Simulation summary

## Ni2TaAl (Fm-3m)
DFT-r2SCAN results
avg. on-site spring constant k of Ni: 70 N/m
avg. on-site spring constant k of Ta: 217 N/m
avg. on-site spring constant k of Al: 147 N/m